Computed values

Compound, Space group, System, Theory, Calculated smallest direct gap [eV]
ZrGeSi4N8, Pm, +2% uniaxial strain along [001], HSE06@PBE, 3.901
ordered WS₁.₂₅Se₀.₇₅, "Pm, monoclinic", "Pm ordered phase, 25% dissimilar pairs", DFT-HSE06, 1.806
CO₂, "P6₂22, hexagonal", pressure: 6 GPa, HSEsol, 8.603
PdCdP₄, "Pc, monoclinic", -, HSEsol, 1.071